Simulation summary

compound	system	theory	summed spin population Σρ(C) [electrons]	summed spin population Σρ(O) [electrons]	summed spin population Σρ(Si) [electrons]
4H-SiC	silicon monovacancy neighboring carbon-site oxygen, 4H, q = 0, S = 1, C(h) and Si(k) sites, approx. Cs point group	HSE	1.88	0.00	0.11